Calculated properties

transition-state theory on optB88-vdW//r2SCAN+rVV10 run on clean W(110) surface, reaction MoCl5 → MoCl5* (between the inhibitors) at a full inhibitor layer of ethanol (bound by EtOH → C2H5O* + ½ H2; 6.7 per nm²), 1.48 nm² cell, gas at 10 Pa (remark: not checked against measurements; each molecule is taken to wait as the bound ion; from a constrained structure, not a true saddle; the adsorbed precursor is ionized, so this holds only at about one per cell; the inhibitors move aside, over an unknown barrier; the product can fall back, so it assumes a further step that takes 1 s; the top may be a constrained point on the way into the layer; with estimated vibrations) finished: log10(net TOF / s⁻¹) at 250 °C, without competing reactions = -8.6, log10(net TOF / s⁻¹) at 400 °C, without competing reactions = -7.1, log10(net TOF / s⁻¹) at 550 °C, without competing reactions = -7.9
r2SCAN+rVV10//rev-vdW-DF2 run on Al(C2H5)F2 adsorbed on the Al/Rh-terminated RhAl(110) surface (remark: the same calculation in rev-vdW-DF2 missed its lab check) finished: ΔE_ads (negative for stable adsorption) = -2.20 eV, E_f (vs. Al(s), CH4(g), HF(g), H2(g)) = -3.32 eV
scalar-relativistic MP2 run on an isolated pair of neutral Ca and Ga atoms, lowest electronic state found, relative to the separate atoms (remark: not checked against measurements) finished: E_int at R = 1.8 Å = 5.758 eV, E_int at R = 2 Å = 2.856 eV, E_int at R = 2.2 Å = 1.292 eV, E_int at R = 2.4 Å = 0.534 eV, E_int at R = 2.6 Å = 0.251 eV
PBE0-D3(BJ)/SMD//B3LYP-D4 with no outer waters run on the aqueous conversion of [MnCl3(H2O)2]⁻ (trigonal bipyramidal, sextet) to [MnCl3(H2O)3]⁻ (octahedral, sextet), balanced by liquid water (remark: not checked against measurements) finished: standard Gibbs energy difference (products − reactants) at 25 °C = 18.0 kJ mol⁻¹
a collision-limit estimate on ωB97M(2)//PBE0-D3(BJ) run on gas-phase reaction [AlCl2(OiPr)]2 → 2 AlCl2(OiPr) (remark: not checked against measurements) finished: common logarithm of an upper bound on the high-pressure-limit rate constant in s⁻¹ at 200 °C = -12.7, common logarithm of an upper bound on the high-pressure-limit rate constant in s⁻¹ at 300 °C = -6.9, common logarithm of an upper bound on the high-pressure-limit rate constant in s⁻¹ at 400 °C = -2.7
HSE06 (relaxed in HSE06) run on amorphous indium gallium zinc oxide (In:Ga:Zn = 3:1:1 in atomic ratio) with interstitial fluorine, at a site where it rests at charge -1 as a fluoride ion, with F bonded to Zn at 2.13 Å, In at 2.21 Å, Ga at 2.24 Å, Fermi level at the conduction band minimum, against ½F2 (remark: a learned potential made the glass; not checked against measurements; one site in one model) finished: E_f (q = -1) = -2.89 eV
PBE0-D3(BJ) run on gas-phase reaction Fe(iPr-fmd)2 → Fe(iPr-fmd) + iPr-fmd, iPr-fmd: N,N'-diisopropylformamidinato finished: initial-state Fe-N bond length for the ligand that is lost = 2.045 Å, total Mayer-Wiberg bond order to the leaving ligand = 0.68, total Bader charge of the departing ligand in the reactant complex = -0.65 e, electronic dissociation energy to frozen fragments = 456 kJ mol⁻¹
HSE06 on r2SCAN geometries run on amorphous In-Zn mixed oxide with a molar In-to-Zn ratio of 1:1, Zn atom (bonded to 4 O at 1.95 to 2.04 Å) (the lower in coupling of 2 such), defect-free, quenched sample 1 (remark: such values missed their lab check; a learned potential made the glass) finished: C_Q (e²qQ/h) of ⁶⁷Zn = 11.1 MHz
r2SCAN+rVV10//rev-vdW-DF2 run on CH2NH* dissociation to CH2* + NH* on TaSi2(10-12)-Si (remark: not checked against measurements; the surface itself rearranges) finished: reaction energy with each species adsorbed separately = -1.01 eV
RPBE//rev-vdW-DF2 run on the reaction RuO3(OH)* → RuO3* + OH* on Ru(0001) (remark: the top lies below the separated reactants or products) finished: activation energy (E_a) relative to the adsorbed reactant state = -0.21 eV
PBE0-D3(BJ)//ωB97X-D3(BJ) run on gas-phase dissociative electron attachment e⁻ + AlMe2(dmae) → AlMe2 + dmae⁻, dmae: 2-dimethylaminoethoxo (remark: not checked against measurements) finished: thermodynamic threshold (T = 0 K) = 3.96 eV
r2SCAN meta-GGA run on monoclinic HfO2, P substituting for O, on the O site with 3 Hf neighbours at a mean 2.08 Å, net spin 1 μB at charge 0 and 0 μB at charge -1 (remark: one charge is never the lowest (negative U); the host also self-traps holes; such values missed their lab check) finished: emission bandwidth at 0 K for hole capture by a center of charge -1 = 0.48 eV
r2SCAN meta-GGA run on GaN (P63mc), Y on Ga's site at the prismatic stacking fault on (11-20), with a shift of 1/2[1-101], charge 0 finished: Bader charge of Y at the site nearest the fault plane = 2.02 e, shortest interatomic distance from Y at the site adjacent to the fault plane (closest site) = 2.18 Å, Bader charge of Y far from the fault = 2.00 e, Y nearest-neighbour distance far from the fault plane = 2.181 Å, relaxation volume far from the fault = 11.5 Å³
r2SCAN+rVV10 run on (2×1) Si(100) with Cl on every dimer atom, one each, etch step (*Si)2(*SiCl)GeCl → the surface without it + GeCl2(g) (GeCl2 leaving, with its neighbour's Cl; Ge in place of the reacting Si atom), 1.18 nm² cell (remark: not checked against measurements) finished: ΔE_rxn (separated products, best site found) = 5.09 eV
ωB97M-V/SMD//B3LYP-D4 run on the aqueous cleavage of the Si-O bond of Si(OH)3-OSn(OH)3 (a cluster model of a silicate of Sn) by HF2⁻, 3 further explicit waters, etchant at 1 mol/L, an alternative to the lowest path found, associative path (remark: this method missed its lab check; the metal has fewer neighbors than in many solids, so may react far more easily than its film; the metal may hold too few waters; forms with a further bridge, which can be much lower, were left out) finished: Gibbs energy of activation at 25 °C taken as the largest increase from the reactants or any preceding minimum = 51.0 kJ mol⁻¹
PBE0-D3(BJ)//ωB97X-D3(BJ) run on gas-phase ion-pair formation e⁻ + TeH(OMe) → TeH⁻ + OCH3⁺ (rearranged) + e⁻ (remark: not checked against measurements) finished: thermodynamic threshold (T = 0 K) = 7.24 eV
ωB97X-D3(BJ) run on gaseous Hf(NHSiH2NHSiH2Cl)Cl3 finished: permanent dipole moment = 3.48 D
PBE0-D3(BJ)//ωB97X-D3(BJ) run on gas-phase dissociative electron attachment e⁻ + ZnCl(NEt2) → Zn(NEt2)⁻ + Cl (remark: not checked against measurements) finished: thermodynamic threshold (T = 0 K) = 3.35 eV
r2SCAN meta-GGA run on amorphous phase of In-Ga-Zn-O with 1:2:1 cation stoichiometry, O atom (bonded to 2 In, 1 Ga and 1 Zn; 3.85 Å from the defect) at interstitial H (charge -1; as a hydroxyl; nearest metals Ga at 2.4 Å, In at 2.5 Å, Ga at 2.8 Å, Ga at 2.9 Å and In at 3.0 Å) (remark: such values missed their lab check; a learned potential made the glass; it may ionize in a larger cell; metals trap two of the electrons, and in HSE06 such forms are almost never as stable as charge +1; includes a lasting rearrangement of the glass) finished: ¹⁷O quadrupolar coupling constant C_Q = -1.94 MHz, quadrupolar asymmetry parameter η_Q = 0.58
r2SCAN+rVV10 run on single Sn atom on free-standing monolayer 1H-MoS2 with a V_MoS6 vacancy complex (one Mo and its six S neighbours missing), where it lands, in a periodic sheet of 74 atoms finished: HOMO level, with the atom-side vacuum level as zero = -5.92 eV, bottom empty electronic level, measured from the vacuum level on the side where the atom sits = -5.35 eV
DFT-LDA run on polar orthorhombic (Pca21) HfO2 with N on 1.56% of the anion sites and F on 1.56% of the anion sites, stress-free, Hf32O62NF cell (remark: not checked against measurements) finished: tr(ε_∞)/3 = 5.17
r2SCAN meta-GGA run on bcc molybdenum (110) junction with an approximately 10 Å thick melt-quenched MoO2 film at the interface, the lowest in energy of 3 small samples, listed from the bottom up, close-packed rows parallel (remark: this method missed its lab check; a learned potential made the glass; the film has reacted with the leads) finished: rigid work of separation at the weakest rigid cut = 2.99 J/m^2, work of separation after relaxation at the weakest rigid cleavage plane = 1.09 J/m^2, rigid work of adhesion of the bottom Mo/MoO2 interface = 7.33 J/m^2, rigid W_sep at the MoO2/upper Mo interface = 6.39 J/m^2
scalar-relativistic Hartree-Fock run on an isolated pair of neutral Sr and Bi atoms, lowest electronic state found, relative to the separate atoms (remark: not checked against measurements) finished: E_int at R = 0.8 Å = 745.7 eV, E_int at R = 0.9 Å = 466.4 eV, E_int at R = 1 Å = 301.8 eV
r2SCAN+rVV10 run on TiN(111), with a full layer of O in the places of the next N, and H on one O in three, etch step *Ti + *OH + HF(g) → *Ti-F + H2O(g) (HF turning OH into H2O), 0.93 nm² cell (remark: not checked against measurements) finished: forward activation barrier starting from the adsorbed reactant = 1.87 eV, saddle-point energy relative to the separated reactants = 1.19 eV, E_a,rev (from an intermediate) = 1.95 eV
r2SCAN+rVV10 run on ClF3 on AlN(0001) with 75% of top Al sites capped by NH2 and 25% by NH3, coverage 1.00 per nm², reacted: split into F2Cl (unbound) and F (on H), 1 Cl-F bond opened (remark: not checked against measurements; the slab has an unscreened polarization field; other products may be lower) finished: reactive adsorption energy from the gas (negative if exothermic) = -3.58 eV
CCSD(T)//ωB97X-D3(BJ) run on the gas-phase abstraction WCl6 + H → WCl5 + HCl (remark: the same calculation in ωB97M-V missed its lab check on transition metals' reaction enthalpies; strong spin-orbit coupling is left out) finished: heat of reaction ΔH at 298 K = -220.8 kJ mol⁻¹
transition-state theory on ωB97M-V//r2SCAN+rVV10 run on amorphous Ta2O5 with 4.7 OH per nm², full inhibitor layer of pyridine (bound by pyridine → pyridine*), 1.27 nm² cell, 1.6 molecules per nm² (remark: r2SCAN+rVV10 missed its lab check on layers' densities and losses; one more molecule would fit; one patch of a glass that a learned potential made; the slab has a lower form) finished: log10[k_des,mol (s⁻¹)] at 150 °C = 2.3, log10[k_des,mol (s⁻¹)] at 250 °C = 5.1, log10[k_des,mol (s⁻¹)] at 350 °C = 7.0, log10[k_des,mol (s⁻¹)] at 450 °C = 8.4
r2SCAN meta-GGA run on melt-quenched amorphous InGaZnO4 (quench rate 3 K/ps), Ga atom (bonded to 5 O at 1.90 to 2.02 Å), defect-free, quenched sample 3 (remark: such values missed their lab check; a learned potential made the glass) finished: ⁷¹Ga NMR quadrupolar coupling parameter C_Q = -16.4 MHz, quadrupolar asymmetry parameter η_Q = 0.62
r2SCAN meta-GGA run on heavily La-doped In2O3 (Ia-3) with 3.12% substitution on the In sublattice (9.5×10²⁰ cm⁻³), periodic array of neutral dopants, site beside 6 O, at the undoped r2SCAN lattice, site symmetry 2, no spin-orbit coupling (remark: not checked against measurements; another form is close in energy, and other methods may prefer it) finished: ratio of doped to pristine conduction band velocity where E_F would lie with one electron per dopant, corrected for the array's zone folding = 0.98, unfolded CB spectral weight at E_F assuming 1 e⁻ per dopant = 96 %, La contribution to the conduction band at the energy reached by filling it with one electron per dopant = 0.4 %, replaced-atom character of the undoped conduction band at the energy corresponding to a filling of one electron per dopant = 1.7 %
HSE06 (partly with r2SCAN force constants) + T-matrix and Boltzmann transport run on alpha-Ga2O3 (R-3c), Ti substituting for Ga, charge +1, no free-carrier scattering, 1e20 defects/cm³, averaged over directions (remark: the same calculation in r2SCAN missed its lab check on dopants that give free carriers; the defect's scattering is probably a little low) finished: relative decrease in lattice thermal conductivity κ_L at room temperature = 3.1 %, increase in thermal resistivity at room temperature = 2.2 m K/kW
r2SCAN on r2SCAN+rVV10 geometries run on clean Si-Co-Si trilayer-terminated CoSi2(111), intact adsorbed thiophene, coverage 0.91 per nm² finished: surface work function in the presence of the adsorbate = 4.34 eV
HSE06 hybrid DFT run on Ga vacancy with added 3 H near the interface of amorphous Al2O3 on amorphous InGaZnO4, 0.4 Å into the amorphous InGaZnO4 from interface 1 (remark: one site in one model; this method missed its lab check) finished: A_iso(17O) of the atom with the highest spin population, q = +3 = -51.0 MHz